Cu in place of one Ni atom 1.6 Å below the Ni/Si-terminated NiSi(010) surface, axes b < a < c / BEEF-vdW on rescaled rev-vdW-DF2 geometries (remark: the same calculation in rev-vdW-DF2 missed its lab check on pure metals) / ΔE for host + Cu(s) → host with Cu replacing one Ni + Ni(s, ferromagnetic) 1.21 eV / ΔE_seg (this site minus the equivalent site at 5.0 Å depth) -0.08 eV
gas-phase ion-pair formation e⁻ + SiH3(SiMe3) → SiH2(SiMe3)⁺ + H⁻ + e⁻ / CCSD(T)//ωB97X-D3(BJ) (remark: not checked against measurements) / thermochemical reaction threshold ΔE(0 K) 10.13 eV
AlAs, vacancy on Al's site, charge -3, no free-carrier scattering / PBEsol (partly with r²SCAN force constants) + T-matrix and Boltzmann transport (remark: the same calculation in r2SCAN missed its lab check on dopants that give free carriers; the defect's scattering is probably a little low; the change in the bonds probably reaches beyond the atoms calculated; a lower structure may have been missed; this charge state may not be the stable one) / lattice thermal conductivity κL (300 K, 1e17 defects/cm³) 70.2 W/(m·K) / lattice thermal conductivity at 300 K for a defect concentration of 1 × 10¹⁸ cm⁻³ 67.4 W/(m·K) / phonon contribution to the thermal conductivity at 300 K with 1 × 10¹⁹ defects per cm³ 51.8 W/(m·K) / κL at 300 K with 1 × 10²⁰ defects/cm³ 23.7 W/(m·K) / phonon thermal conductivity at 300 K and a defect density of 1 × 10²¹ cm⁻³ 8.07 W/(m·K)
YPdSi [Pmmn, orthorhombic], r2SCAN structure, axes a < c < b / r2SCAN / (ρ₀λ)_a, constant mean free path 17.4 ×10⁻¹⁶ Ω m² / ρ₀λ product along b (constant mean free path approximation) 27.8 ×10⁻¹⁶ Ω m² / c-axis ρ₀λ figure of merit in the constant-mean-free-path approximation 42.9 ×10⁻¹⁶ Ω m² / ρ0λ from the directionally averaged conductivity in the constant-mean-free-path approximation 25.7 ×10⁻¹⁶ Ω m²
InGaZnO4 glass, one He atom, at one cell's bottleneck, in a ring of 1 Ga, 2 In, 1 Zn and 4 O atoms, centred 1.52 Å from the nearest atom of the undisturbed glass, closest contact He to O 2.07 Å / r²SCAN+rVV10 (remark: not checked against measurements; a learned potential made the glass) / permeation activation energy EP (maximum along the most favorable pathway through the glass, measured from the free gas) 1.58 eV / energy barrier for diffusion along the easiest path through the glass (highest point minus lowest-energy site) 1.24 eV / zero-point vibrational energy correction to the permeation barrier height 0.08 eV
ruthenium (0001) bearing a complete H adlayer in the fcc positions, N atom (bonded to C and N, and to Ru of the surface) of intact adsorbed 1,2,4-triazole, coverage 0.99 per nm² / PBEsol ΔSCF on r²SCAN+rVV10 geometries (remark: its lab check passed, but had no case like this) / N 1s binding energy (referenced to the Fermi level, calibrated to one measured line) 400.02 eV
shorted thin-film capacitor of wurtzite-structured AlN(0001) with Hf-terminated HfN(111) as top and bottom electrodes, 8 cation planes thick, rock-salt HfN strained to fit the film, abrupt single-domain model / r²SCAN+rVV10 (remark: not checked against measurements) / zero-field out-of-plane polarisation of the structure at the film centre, referenced to the layered hexagonal structure 139.3 μC/cm2 / mid-film electric displacement 143.3 μC/cm2 / strain normal to the interface at the film's mid-thickness, taking bulk with the same in-plane lattice as zero 0.4 % / mean out-of-plane polar shift between the cation and anion sublattices in the bulk 0.59 angstrom
the gas-phase dissociation tBuSH → (CH3)2CSH + CH3, parent molecule: tert-butanethiol / r²SCAN-D4//ωB97X-D3(BJ) (remark: not checked against measurements) / bond dissociation energy at 0 K 3.07 eV
gas-phase dissociative electron attachment e⁻ + CuCp(NH3) → CuCp⁻ + NH3 / PBE0-D3(BJ)//ωB97X-D3(BJ) (remark: not checked against measurements; a structure keeps a stray imaginary mode) / thermochemical reaction threshold ΔE(0 K) 0.59 eV
Mo–O bond cleavage in MoO2(OH)-OMoO2OH (MoO3 cluster model) by two HF molecules in aqueous solution, 3 further explicit waters, etchant at 1 mol/L, its parts already together, a path on which the metal first binds the new group / LC-ωPBE-D3(BJ)/SMD//B3LYP-D4 (remark: this method missed its lab check; includes the metal's uptake of water; the metal may hold too few waters; forms with a further bridge, which can be much lower, were left out) / Gibbs energy change ΔG for forming the prereaction complex from the separated reactants at 25 °C 25.5 kJ mol⁻¹ / Gibbs free energy of the first transition state (Mo-F bond formation) relative to the separated reactants at 25 °C 36.9 kJ mol⁻¹ / ΔG for forming the first intermediate, with the bond unbroken and a new non-water ligand on the metal, from the separate reactants at 25 °C -2.8 kJ mol⁻¹ / G_rel of the second TS (H transfer and Mo–F bond formation, 25 °C, zero at the isolated reactants) 4.5 kJ mol⁻¹ / Gibbs free energy of the second intermediate (bond intact, new non-water ligand on the metal) relative to the separated reactants at 25 °C -21.4 kJ mol⁻¹ / ΔG(TS3, H transfer) vs. separated reactants at 25 °C -11.6 kJ mol⁻¹
an O vacancy near the interface of orthorhombic Hf0.5Zr0.5O2(100) on amorphous SiO2, 0.3 Å into the orthorhombic Hf0.5Zr0.5O2 from interface 1, total charge 0, reaction: the O vacancy + H2 → 2 H on its cations / HSE06 (remark: one path at one site in one model; the bonds that change differ from those named; the reactants have a lower arrangement; not checked against measurements) / initial-state energy on the reaction path, measured from the bare neutral site and isolated H2 0.56 eV
reaction Mo((CH3)3CN)2* → Mo(CH3C(CH2)(CH3)N)((CH3)3CN)* + H* on Si-terminated Mo3Si(110) / rev-vdW-DF2 (remark: this method puts whole depositions too far uphill) / reaction energy for separately adsorbed reactants and products 0.49 eV
wurtzite CdSe [P63mc, hexagonal], Sb substituting for Se (Sb_Se) / DD-RSH-CAM (remark: a further charge may be stable; this method missed its lab check) / max. stable charge state q 3 e / lowest value of q among the stable charge states -1 e
amorphous Al2O3 film surface with an areal OH density of 7.2/nm², reaction O-H* + MoCl5 → O-MoCl4* + HCl at a full inhibitor layer of CF3C2H4SH (bound by CF3C2H4SH + OH* → C3H4SF3* + H2O; 2.7 per nm²), 1.11 nm² cell / HSE06-D3(BJ)//r²SCAN+rVV10 (remark: not checked against measurements; an unconfirmed saddle; one patch of a glass that a learned potential made; other bonds change too; the slab has a lower form) / ΔETS (vs. separated reactants) 0.12 eV / activation energy from the adsorbed state 2.07 eV / shift of the transition-state energy by the inhibitor, inhibited less uninhibited surface, each at its best site 1.57 eV
3C-SiC [F-43m, cubic], In substituting for C (In_C) / HSE06 (remark: not checked against measurements) / emission linewidth at 300 K for hole capture by the -1 charge state 0.39 eV
reaction of Al(N(CH3)2)3* with RuF5* to form Al(N(CH3)2)3F* and RuF4* on Al-terminated RuAl(100) / harmonic transition-state theory on rev-vdW-DF2 (remark: this method missed its lab check on barriers; the saddle has no imaginary mode on a rigid slab; further bonds break past the saddle) / common logarithm of the rate constant of the forward reaction in s⁻¹ per site, at 200 °C and unit coverages 11.0 / common logarithm of the rate constant of the forward reaction in s⁻¹ per site, at 300 °C and unit coverages 11.3 / common logarithm of the rate constant of the forward reaction in s⁻¹ per site, at 400 °C and unit coverages 11.5 / log10(k_rev/s⁻¹) at 300 °C, per site at unit coverages -5.6